According to RPBE, nitrogen diffusion along the coincidence-site-lattice interface between copper (111) and titanium-terminated TiN(111) (4:3 coincidence cell, rotation angle 30°, TiN strained by -2.4% and -2.4%) (remark: the same calculation in r2SCAN missed its lab check; an idealized interface) has an E_seg relative to the most stable bulk Cu site (negative = bound) of -2.90 eV.

According to RPBE, B diffusion along the Σ5 (310)[001] symmetric tilt grain boundary in fcc Cu (remark: the same calculation in r2SCAN missed its lab check) has an E_seg relative to the most stable bulk Cu site (negative = bound) of -1.30 eV.

At the RPBE level, W transport along the coincidence interface of Cu(111) with β-Si3N4(0001) (9:1 coincidence cell, rotation angle 0°, Si3N4 strained by -0.3% and -0.3%) (remark: the same calculation in r2SCAN missed its lab check; an idealized interface) shows an E_seg relative to the most stable bulk Cu site (negative = bound) of -0.65 eV.

At the RPBE level, interfacial diffusion of C at the Cu(111)/α-quartz SiO2(0001) coincidence interface with O termination (4:1 coincidence cell, rotation angle 0°, SiO2 strained by 2.8% and 2.8%) (remark: the same calculation in r2SCAN missed its lab check; an idealized interface) shows an E_seg relative to the most stable bulk Cu site (negative = bound) of -0.75 eV.